| Crystal | Symmetry | System | Functional | Remark | Surface energy per unit area [J m-2] | experimental value |
|---|---|---|---|---|---|---|
| fcc Pt | - | (311) facet, 4.7 Å thick film | r2SCAN+SOC | doubtful: it includes the strain energy of another functional's geometry | 1.9 | Pt (Fm-3m): mean surface energy 2.28 J/m² (at the melting point) |
| zirconium niobium molybdenum nitride (ZrNb2MoN4) | P3m1 | (11-20) facet, 6.0 Å thick film | HSE06 | doubtful: it includes the strain energy of another functional's geometry | 2.2 | - |
| intermetallic Ti3Cu | P4/mmm | (110) facet, 4.0 Å thick film | r2SCAN | - | 1.9 | - |
| AuCu3-type Sn3U | - | (111) facet, 7.9 Å thick film | LDA | not the ground state; doubtful: it includes the strain energy of another functional's geometry | 1.0 | - |